DFT results

crystal & system & functional & remark & result \\
\hline
methylated amorphous SiO2 (a model of SiOCH), with 2.8 Si-CH3 and 1.4 OH per nm² & reaction O-H* + SiCl4 → O-SiCl3* + HCl, 1.45 nm² cell, gas at 10 Pa & transition-state theory on optB88-vdW//r²SCAN+rVV10 & not checked against measurements; one patch of a glass that a learned potential made; the slab may have a lower form & Arrhenius activation energy for product desorption into the gas phase at 250 °C 0.24 eV; base-10 logarithm of the product desorption rate constant in s⁻¹ at 250 °C 11.5 \\
the reaction CH3NH* → CH2NH* + H* on Mo/N-terminated β-Mo2N(001) & - & rev-vdW-DF2 & this method missed its lab check & forward barrier Ea,fwd, referenced to the adsorbed reactant 0.69 eV \\